First-principles data

At the rev-vdW-DF2 level, B$_{2}$CdO$_{4}$ (space group I4/m) ([001] axis strained uniaxially by -1.2%) shows an effective mass of electrons of 0.61 m_0.
According to HSE06 hybrid DFT, Cd$_{2}$PbS$_{3}$ (space group P3m1) has a calculated E$_{g}$ (direct) of 2.408 eV.
At the DFT (PBEsol) level, Al4N2AsSb (space group Pmm2) shows a ΔH$_{f}$ of -0.46 eV per atom.
At the HSE06 hybrid DFT level, La$_{3}$S$_{7}$Ta (space group Cmcm) ((001) plane strained biaxially by +1%) shows a calculated E$_{g}$ (direct) of 2.000 eV, a strain energy of 1.869 meV/atom and a ⟨σ$_{∥}$⟩ (tension positive) of 1.312 GPa.
At the rVV10 level, C10H10Br2N2 (space group P-1) (at 1 GPa) shows a longest C–X distance (X = first-shell neighbor) of 1.475 Å and a volume change of -6.135 %.
At the r2SCAN meta-GGA level, Ag$_{4}$Au$_{5}$Pd (space group P2/m) shows a Debye temperature from elastic constants of 184.0 K.
According to HSE12, PtSiTa (space group Pnma) ((001) plane strained biaxially by +1.5%) has a calculated energy band gap of 0.00 eV.
According to r²SCAN+D3(BJ)-ATM, C$_{16}$H$_{4}$Cl$_{4}$N$_{4}$ (space group P-1) (under 6 GPa) has an effective mass of electrons of 0.97 m_0.